Simulation summary

Q: What does r²SCAN+SOC give for the (001) surface of TaNbGe (Pnma) (8.4 Å film)?
A: The work function φ is 4.34 eV.

Q: What does TASK give for the (11-20) surface of Cs2AgAuTe2 (P-6m2) (9.5 Å film)?
A: The IP is 3.96 eV.

Q: What does HSE06 give for a neutral Pb-on-Se antisite defect (Pb(Se)) (site 2 of 4) in Pb4SnSe4Te (No. 8) (30-site supercell, all Δμ = 0 relative to the elemental phases) (remark: doubtful: it includes the strain energy of another functional's geometry)?
A: The formation enthalpy is 3.23 eV.

Task: estimate the GGA-PBEsol result for a neutral V vacancy in VRuFePt (Pmmm) (32-atom cell, from the pure elements) (remark: doubtful).
Answer: formation enthalpy 3.31 eV

Q: What does r²SCAN+rVV10 give for YAgOSe (No. 166)?
A: The orientationally averaged effective hole mass (harmonic average) is 0.958 m_0.

Task: estimate the r²SCAN+rVV10 result for a neutral S vacancy (site 5 of 9) in Ta2W3S9Se (R3m) (45-atom cell).
Answer: mean radial displacement of the defect's first coordination shell (positive outward) 0.180 Å and max. displacement of host atoms 0.492 Å

Q: What does r²SCAN give for the (10-11) surface of V4Cr (R-3m) (6.9 Å film)?
A: The surface energy γ is 3.07 J/m^2.

Q: What does r²SCAN give for Rb2PdH4 (No. 136) (remark: doubtful)?
A: The orientationally averaged effective hole mass (harmonic average) is 9.014 m_0.